First-principles data

ruthenium metal in #194, tungsten as a solute on the (0001) face, non-reconstructed (01-19) stepped surface, terraces of average width 10.5 Å bounded alternately by A and B steps, for the densely packed B step with triangular microfacets, W line density 1/(8.1 Å) along the step by PBEsol (remark: the same calculation in r2SCAN+rVV10 missed its lab check) -> step binding energy (most stable step site vs. most stable terrace site, positive if the step is favored) 0.28 eV, change in step energy per unit length on moving W from the terrace to the step -34 meV/Å, log10 enrichment factor of the preferred step site over the preferred terrace site from dilute-limit Boltzmann statistics at 25 °C 4.7, log10 enrichment factor of the preferred step site over the preferred terrace site from dilute-limit Boltzmann statistics at 200 °C 3.0, log10 enrichment factor of the preferred step site over the preferred terrace site from dilute-limit Boltzmann statistics at 400 °C 2.1